Calculated properties

[r2SCAN] MgHf2Rh4Zn (R-3m), neutral Rh vacancy (next to 4 Hf, 1 Mg and 3 Zn), 32-atom cell: average outward relaxation of the first-neighbor shell around the defect = -0.052 Å, max. displacement of host atoms = 0.112 Å
[r2SCAN] monoclinic In1 La1 Sr2 Te4 (#10), neutral La on the Sr site (La_Sr) (site 1 of 2), periodic cell with 32 atoms: average outward relaxation of the first-neighbor shell around the defect = -0.070 Å, max. displacement of host atoms = 0.086 Å
[r2SCAN] tetragonal Pt5 Sb1 Sn1 (#123), neutral vacant Sb site (Va_Sb), periodic cell with 28 atoms: average outward relaxation of the first-neighbor shell around the defect = -0.070 Å, max. displacement of host atoms = 0.070 Å
[r2SCAN+D3(BJ)] monoclinic Hf1 S7 Se1 Sn3 (#8), neutral Se on the S site (Se_S) (site 2 of 7), periodic cell with 24 atoms: average outward relaxation of the first-neighbor shell around the defect = 0.021 Å, max. displacement of host atoms = 0.103 Å
[r2SCAN] In5Ga3P8 (Cm), neutral In vacancy (site 3 of 5), 32-atom cell: average outward relaxation of the first-neighbor shell around the defect = -0.285 Å, max. displacement of host atoms = 0.301 Å
[r2SCAN] trigonal Al8 Ca1 Mg3 (#156), neutral vacant Al site (Va_Al) (site 4 of 4), periodic cell with 36 atoms: average outward relaxation of the first-neighbor shell around the defect = -0.029 Å, max. displacement of host atoms = 0.163 Å
[r2SCAN] MgScAu4Al2 (R-3m), neutral Au-on-Sc antisite, 32-atom cell: average outward relaxation of the first-neighbor shell around the defect = 0.029 Å, max. displacement of host atoms = 0.084 Å
[r2SCAN] monoclinic Ga7 Ni5 Sc1 (#5), neutral vacant Ga site (Va_Ga) (next to 7 Ga, 6 Ni and 1 Sc), periodic cell with 26 atoms: average outward relaxation of the first-neighbor shell around the defect = -0.043 Å, max. displacement of host atoms = 1.188 Å
[r2SCAN] rhombohedral Al1 Fe1 La2 O6 (#148), neutral Fe on the Al site (Fe_Al), periodic cell with 40 atoms (remark: not the ground state): average outward relaxation of the first-neighbor shell around the defect = 0.079 Å, max. displacement of host atoms = 0.131 Å
[r2SCAN] Rh3Cu3S8 (R-3m), neutral Rh-on-Cu antisite (4-fold site), 28-atom cell: average outward relaxation of the first-neighbor shell around the defect = -0.011 Å, max. displacement of host atoms = 0.022 Å
[PBEsol] monoclinic Se3 Te5 Zn8 (#8), neutral vacant Te site (Va_Te) (site 5 of 5), periodic cell with 32 atoms: average outward relaxation of the first-neighbor shell around the defect = -0.322 Å, max. displacement of host atoms = 1.075 Å
[r2SCAN] orthorhombic Ca3 In1 N1 Sb2 (#71), neutral vacant In site (Va_In), periodic cell with 35 atoms: average outward relaxation of the first-neighbor shell around the defect = 0.274 Å, max. displacement of host atoms = 0.274 Å
[PBEsol] cubic In1 Pd2 Tm1 (#225), neutral vacant Pd site (Va_Pd), periodic cell with 32 atoms: average outward relaxation of the first-neighbor shell around the defect = -0.033 Å, max. displacement of host atoms = 0.116 Å
[rVV10] trigonal S3 Te1 V1 W1 (#156), neutral S on the Te site (S_Te) (next to 3 W), periodic cell with 36 atoms: average outward relaxation of the first-neighbor shell around the defect = -0.064 Å, max. displacement of host atoms = 0.064 Å
[r2SCAN] orthorhombic Co2 Ge1 La5 (#69), neutral vacant Ge site (Va_Ge), periodic cell with 32 atoms: average outward relaxation of the first-neighbor shell around the defect = 0.068 Å, max. displacement of host atoms = 0.196 Å
[r2SCAN] orthorhombic Pt1 Rh2 (#62), neutral vacant Pt site (Va_Pt), periodic cell with 24 atoms: average outward relaxation of the first-neighbor shell around the defect = -0.049 Å, max. displacement of host atoms = 0.071 Å